DFT results

[r2SCAN+rVV10] single Ru adatom on Mo(110) with Ir in a quarter of its top layer (remark: the added element's arrangement is assumed): shortest adatom–Mo bond length at the saddle point of the hop with the lowest activation energy = 2.25 angstrom, saddle-point height over the outermost atom of the clean surface, lowest-energy hopping path = 1.75 angstrom, Bader charge at the transition state for the most favourable hop = -0.42 e, magnitude of the adatom's Hirshfeld spin moment at the transition state of the lowest-barrier hop = 0.58 μB